First-principles data

r²SCAN on a learned potential's geometries gives an added hydrogen atom in amorphous Ta₅₀N₃₂O₁₈ (mean over cells) (remark: a learned potential made the glass) a mean hop length along the easiest endless path of 1.6 Å.

r²SCAN on a learned potential's geometries predicts that an added oxygen atom in amorphous Ru₇₀Ta₃₀ (mean over cells) (remark: a learned potential made the glass) has a mean hop length along the easiest endless path of 1.5 Å.

r²SCAN on a learned potential's geometries predicts that an added oxygen atom in amorphous Ti₄₂Si₈N₅₀ (mean over cells) (remark: a learned potential made the glass) has a mean hop length along the easiest endless path of 1.4 Å.

r²SCAN on a learned potential's geometries predicts that an added oxygen atom in amorphous Ta₄N₅ (mean over cells) (remark: a lower path may have been missed; a learned potential made the glass) has a mean hop length along the easiest endless path of 1.5 Å.

r²SCAN on a learned potential's geometries gives an added hydrogen atom in amorphous Ta₄N₅ (mean over cells) (remark: a learned potential made the glass) a mean hop length along the easiest endless path of 1.6 Å.

r²SCAN on a learned potential's geometries predicts that an added fluorine atom in amorphous TiSi (mean over cells) (remark: a learned potential made the glass) has a mean hop length along the easiest endless path of 1.6 Å.

r²SCAN on a learned potential's geometries gives an added chlorine atom in amorphous Ru₅₀Ta₅₀ (mean over cells) (remark: an unconverged hop may be higher; a learned potential made the glass) a mean hop length along the easiest endless path of 1.5 Å.